Calculated properties

formula  system  method  remark  result
bare Ru(0001) surface  reaction Ru(PhEt)(Et-chd) → Ru(PhEt)* + Et-chd* (Ru(PhEt)(Et-chd) = (1-ethyl-1,4-cyclohexadiene)(ethylbenzene)ruthenium) at a full inhibitor layer of bis(dimethylamino)dimethylsilane (bound by SiMe2(NMe2)2 → SiC6H17N2* + ½ H2; 1.9 per nm²), less one molecule per cell,, slab cell with a surface area of 1.57 nm²  optB88-vdW//r2SCAN+rVV10  not checked against measurements; its electronic state is in doubt  final-state energy with products adsorbed, relative to reactants at infinite separation -1.69 eV
*SiHCl2 → *SiCl2 + *H over Mo(110)  -  r2SCAN+rVV10//rev-vdW-DF2  not checked against measurements  energy of reaction with all species adsorbed separately -0.22 eV